The etch step (*O)2SiF2 + H(g) → (*O)SiHF2 + *O• (H• breaking the Si-O back bond, from the Si side) on F-terminated α-quartz SiO2(0001) (9.7 F/nm²) (simulation box with 1.44 nm² in-plane area) was studied in rev-vdW-DF2//r2SCAN+rVV10 (remark: r2SCAN+rVV10 missed its lab check on barriers; a lower path may exist; semilocal DFT tends to lower or remove radicals' barriers), where its activation barrier (from the adsorbed state) equals 1.92 eV, its transition-state energy (relative to the separated reactants) equals 1.85 eV, its reverse barrier equals 0.19 eV and its overall barrier (largest rise from any state to a later one) equals 1.92 eV.